DFT results

Pm4N2Se3 (C2/m); hybrid DFT (HSE06) (remark: 4f levels left out); calculated bandgap energy 1.98 eV
SbTeBr (P3m1); hybrid DFT (HSE06); calculated bandgap energy 1.26 eV